First-principles data

We ran r2SCAN on NbN on 4H-SiC(000-1) and found that its γ_int is 0.25 J/m^2.
We ran r2SCAN on YCo2/AlGaN2(0001) and found that its γ_int is -0.22 J/m^2.